Computed values

* lanthanum copper oxide (LaCuO3) (Ama2), at 300 K: DFT (r2SCAN) upper cut-off frequency enclosing 50% of the integrated spectral thermal conductivity κ(ω) for 100 nm grains 80 cm^-1, upper cut-off frequency enclosing 90% of the integrated spectral thermal conductivity κ(ω) for 100 nm grains 218 cm^-1
* Ba2Ge2Te5 (Pna21): r²SCAN+rVV10 upper bound on the polarization switching barrier 125 meV per atom, polar double-well depth (upper bound) 11.5 meV per atom, energy of the nonpolar reference structure relative to the polar phase 11.5 meV per atom